Simulation summary

At the RPBE//r2SCAN+rVV10 level, initially bare Cu(111), after adsorbing 27.3 H per nm² (0.66 nm² cell) (remark: a rebuilt layer, which a real surface needn't reach; r2SCAN+rVV10 missed its lab check on level shifts) shows a work function of 4.49 eV and a change in work function from the unmodified surface of -0.17 eV.
According to PBEsol on rescaled r2SCAN geometries, a freestanding (100) thin film (t = 3 nm) of Mo (Im-3m, cubic) (thickness of 19 atomic planes) (remark: this method missed its lab check on elements' work functions) has a work function of 3.95 eV.
At the rev-vdW-DF2 level, C-covered C54-TiSi2(111) surface with Si termination (atomic C adlayer) (supercell area of 1.36 nm²) (remark: the surface itself rearranges; at best metastable in rev-vdW-DF2; lies above a mixture of thinner and denser layers in rev-vdW-DF2) shows a work function (11.0 per nm²) of 4.91 eV and a mean Bader charge per adsorbate (11.0 per nm²) of -2.20 e.
According to rev-vdW-DF2, an adlayer of NbCp on Si-terminated NbSi2(10-12) (2.05 nm² cell) (remark: the surface itself rearranges) has a work function (3.4 per nm²) of 3.88 eV, a mean Bader charge per adsorbate (3.4 per nm²) of 0.49 e, a work function (4.9 per nm²) of 4.17 eV and a mean Bader charge per adsorbate (4.9 per nm²) of 0.42 e.
According to RPBE//r2SCAN+rVV10, initially bare CoSi2(111), ending in a Si-Co-Si trilayer, after adsorbing 24.6 F per nm² (1.10 nm² cell) (remark: a rebuilt layer, which a real surface needn't reach) has a work function of 6.74 eV and a change in work function from the unmodified surface of 1.69 eV.
At the rev-vdW-DF2 level, an adlayer of atomic Si on Si-terminated IrSi(011) (axes b < a < c) (1.57 nm² cell) shows a work function (10.2 per nm²) of 4.92 eV, a mean Bader charge per adsorbate (10.2 per nm²) of 0.28 e, a work function (12.7 per nm²) of 4.72 eV, a mean Bader charge per adsorbate (12.7 per nm²) of 0.20 e, a work function (16.5 per nm²) of 4.77 eV and a mean Bader charge per adsorbate (16.5 per nm²) of 0.16 e.
At the r2SCAN+rVV10 level, pseudomorphic Ru/Pd(111) (1 monolayer) (remark: the slab's magnetism may be an artefact) shows a work function of 5.27 eV, a shortest distance from the first layer to substrate Pd of 2.68 Å, a Bader charge per atom of the first layer of 0.08 e, a magnitude of the top layer's Hirshfeld spin moment per atom of 1.55 μB and a top layer's d-band centre relative to the Fermi level of -1.25 eV.
At the r2SCAN+rVV10 level, Ag adatom on free-standing graphene with a divacancy having 4 edge C atoms substituted by O (as-landed position, N_sheet = 70 with PBC) shows a work function (on the atom's side) of 4.27 eV.
At the RPBE//r2SCAN+rVV10 level, initially bare TiN(100), after adsorbing 1.4 Cl per nm² (0.71 nm² cell) shows a work function of 4.06 eV and a change in work function from the unmodified surface of 1.43 eV.
According to rev-vdW-DF2//r2SCAN+rVV10, Cl/Al(110) with 6.7 Cl atoms nm⁻² adsorbed on the originally clean surface (0.90 nm² supercell) (remark: r2SCAN+rVV10 missed its lab check on level shifts) has a work function of 5.26 eV and a change in work function from the unmodified surface of 1.00 eV.
According to rev-vdW-DF2, an adlayer of AlCl on Co(0001) (0.85 nm² cell) (remark: lies above a mixture of thinner and denser layers in rev-vdW-DF2) has a work function (3.5 per nm²) of 4.61 eV, a mean Bader charge per adsorbate (3.5 per nm²) of 0.81 e, a work function (4.7 per nm²) of 4.97 eV and a mean Bader charge per adsorbate (4.7 per nm²) of 0.85 e.
According to RPBE on rescaled r2SCAN geometries, a freestanding (001) thin film (t = 0.32 nm) of RhSi (Pnma, orthorhombic) (4-atomic-layer slab, Si-terminated on both sides, unrelaxed spacing of 0.93 Å to the subsurface Rh layer) (remark: this method missed its lab check on elements' work functions; the relaxation wasn't fully converged) has a work function of 4.61 eV.
At the RPBE on rescaled r2SCAN geometries level, a freestanding (100) thin film (t = 0.48 nm) of W (Im-3m, cubic) (thickness of 3 atomic planes) (remark: this method missed its lab check on elements' work functions) shows a work function of 3.94 eV.
According to rev-vdW-DF2, an adlayer of cod on Al/Ir-terminated IrAl(110) (1.79 nm² cell, cod: 1,5-cyclooctadiene) (remark: a forced packing, past saturation) has a work function (3.9 per nm²) of 3.73 eV, a mean Bader charge per adsorbate (3.9 per nm²) of -0.28 e, a work function (4.5 per nm²) of 3.33 eV and a mean Bader charge per adsorbate (4.5 per nm²) of -0.30 e.
According to RPBE//r2SCAN+rVV10, N/Ir(111) with 5.2 N atoms nm⁻² adsorbed on the originally clean surface (0.76 nm² supercell) (remark: r2SCAN+rVV10 missed its lab check on level shifts) has a work function of 5.72 eV and a change in work function from the unmodified surface of 0.36 eV.
According to rev-vdW-DF2, adsorbed layer of C atoms on Si-terminated tetragonal WSi2(112) (supercell area of 1.24 nm²) (remark: the surface itself rearranges; lies above a mixture of thinner and denser layers in rev-vdW-DF2) has a work function (4.8 per nm²) of 4.84 eV, a mean Bader charge per adsorbate (4.8 per nm²) of -2.12 e, a work function (7.2 per nm²) of 5.12 eV and a mean Bader charge per adsorbate (7.2 per nm²) of -2.13 e.
According to rev-vdW-DF2, an adlayer of RuCp on Al-terminated RuAl(100) (supercell area of 1.07 nm²) (remark: at best metastable in rev-vdW-DF2; a forced packing, past saturation) has a work function (4.7 per nm²) of 4.07 eV and a mean Bader charge per adsorbate (4.7 per nm²) of -1.31 e.
According to rev-vdW-DF2, CO/NiAl(110), Al/Ni-terminated surface (supercell area of 0.94 nm²) (remark: a forced packing, past saturation; lies above a mixture of thinner and denser layers in rev-vdW-DF2) has a work function (13.8 per nm²) of 5.60 eV and a mean Bader charge per adsorbate (13.8 per nm²) of -0.33 e.
At the r2SCAN+rVV10 level, pseudomorphic Fe/Rh(100) (2 ML) shows a work function of 4.33 eV, a shortest distance from the first layer to substrate Rh of 2.59 Å, a Bader charge per atom of the first layer of 0.27 e, a magnitude of the top layer's Hirshfeld spin moment per atom of 3.22 μB and a top layer's d-band centre relative to the Fermi level of -1.67 eV.
At the r2SCAN+rVV10 level, a pseudomorphically strained Mo thin film on an adsorbate-free cubic TaN(100) substrate (3 ML) (remark: includes a change of the substrate itself; a soft, vacancy-free slab, unlike the real crystal; the slab's layers can slide, which moves energies by 0.2 eV) shows a work function of 3.95 eV, a shortest distance from the first layer to substrate N of 2.16 Å, a Bader charge per atom of the first layer of 0.08 e, a magnitude of the top layer's Hirshfeld spin moment per atom of 0.75 μB and a top layer's d-band centre relative to the Fermi level of -0.06 eV.
According to r2SCAN, a freestanding (0001) thin film (t = 0.43 nm) of Ru (P63/mmc, hexagonal) (thickness of 2 atomic planes) (remark: this method missed its lab check on elements' work functions) has a work function of 5.07 eV.
At the rev-vdW-DF2 level, NO on Rh(211) (supercell area of 1.07 nm²) shows a work function (13.1 per nm²) of 6.02 eV, a mean Bader charge per adsorbate (13.1 per nm²) of -0.35 e, a work function (14.1 per nm²) of 6.04 eV, a mean Bader charge per adsorbate (14.1 per nm²) of -0.35 e, a work function (16.9 per nm²) of 6.00 eV and a mean Bader charge per adsorbate (16.9 per nm²) of -0.36 e.
At the r2SCAN+rVV10 level, pseudomorphic Mo on Ir(111) (1 monolayer) shows a work function of 5.42 eV, a shortest distance from the first layer to substrate Ir of 2.65 Å, a Bader charge per atom of the first layer of 0.34 e, a magnitude of the top layer's Hirshfeld spin moment per atom of 0.00 μB and a top layer's d-band centre relative to the Fermi level of -0.18 eV.
At the rev-vdW-DF2 level, an adlayer of atomic N on Mo/N-terminated β-Mo2N(001) (supercell area of 1.08 nm²) shows a work function (0.9 per nm²) of 4.22 eV, a mean Bader charge per adsorbate (0.9 per nm²) of -1.25 e, a work function (5.6 per nm²) of 4.07 eV, a mean Bader charge per adsorbate (5.6 per nm²) of -1.42 e, a work function (11.1 per nm²) of 6.86 eV and a mean Bader charge per adsorbate (11.1 per nm²) of -1.06 e.